| Formula | Symmetry | Case | Method | Remark | Result |
|---|---|---|---|---|---|
| Cd3Sn3BiAs2Sb3 | Cm | - | rev-vdW-DF2 | - | DOS within ~0.4 eV of E_F 0.196 states/eV per atom; mixing energy relative to CdSnAsSb and CdSnBiSb in the R3m structure -2.996 meV/atom |
| Cu3CoMg2 | R-3m, rhombohedral | - | r²SCAN+rVV10 | - | DOS within ~0.4 eV of E_F 0.842 states/eV per atom |
| Rb2SeBr4 | I4/mmm, tetragonal | -1% (110) biaxial strain | rSCAN | - | volume 37.9 Å³/atom |
| Al2Zn2La | P4/mmm, tetragonal | at the lattice parameters of SrZn2Al2 | r²SCAN | - | bulk resistivity at room temperature 16.8 uOhm cm |
| Mo3V4Ta | P4/mmm, tetragonal | - | r²SCAN | - | phonon-limited in-plane resistivity ρ_ab at 300 K 14.89 uOhm cm; phonon-limited resistivity along the c axis at 300 K 14.30 uOhm cm; electron-phonon coupling strength λ 0.962; mean free path l_e of conduction electrons at 300 K 4.449 nm |
| WZrSe2Te2 | P2/m, monoclinic | - | HSE06 | doubtful: it includes the strain energy of another functional's geometry | E_form -0.62 eV per atom |
| PbZnAg2S4 | I-4, tetragonal | - | HSE06 | - | E_form -0.34 eV per atom |
| BiSeBr | P63mc, hexagonal | (0001)-plane biaxial strain: +2.25%, cell clamped out of plane | PET-MAD-S 1.6+D3(BJ) (machine-learned potential) | - | lowest zone-center optical phonon frequency (negative if imaginary) 17.70 cm^-1 |